Simulation summary

Mg₃W on a SiO₂ substrate
functional: r2SCAN with HSE06 band edges
remark: a learned potential made the glass; doubtful
p-type barrier height: 5.83 eV

amorphous Sc2Si2O7 on 4H-SiC
functional: r2SCAN with hybrid band edges
remark: a learned potential made the glass
valence band discontinuity (barrier for holes): 2.85 eV

Ta₃Lu on a SiO₂ substrate
functional: r2SCAN with HSE06 band edges
remark: a learned potential made the glass; doubtful
p-type barrier height: 5.78 eV

AlSc on a HfO₂ substrate
functional: r2SCAN with HSE06 band edges
remark: a learned potential made the glass; doubtful
p-type barrier height: 4.52 eV

CoIr on a HfO₂ substrate
functional: r2SCAN with HSE06 band edges
remark: a learned potential made the glass; doubtful
p-type barrier height: 3.27 eV

single-layer Bi₂Te₃ in contact with NbS₂
functional: r2SCAN+rVV10 with HSE06 band edges
remark: this method failed a lab check: a barrier's change between two contacts, against spectra
p-type barrier height: 0.168 eV

Si₀.₇Tb₀.₃O₁.₁₃N₀.₄₈/GaN gate stack
functional: r2SCAN with hybrid band edges
remark: a learned potential made the glass; 4f levels left out
valence band discontinuity (barrier for holes): 0.333 eV

Zn₀.₆B₀.₄O₁.₂/GaN gate stack
functional: r2SCAN with hybrid band edges
remark: a learned potential made the glass
valence band discontinuity (barrier for holes): 1.32 eV

Ti₃La on an Al₂O₃ substrate
functional: r2SCAN with HSE06 band edges
remark: a learned potential made the glass; doubtful
p-type barrier height: 4.90 eV

LaV on a ZrO₂ substrate
functional: r2SCAN with HSE06 band edges
remark: a learned potential made the glass; doubtful
p-type barrier height: 4.35 eV

Ir₃Co on a HfO₂ substrate
functional: r2SCAN with HSE06 band edges
remark: a learned potential made the glass; doubtful
p-type barrier height: 3.18 eV

TaSi on amorphous HfO2
functional: r2SCAN with HSE06 band edges
remark: a learned potential made the glass; doubtful
p-type barrier height: 3.86 eV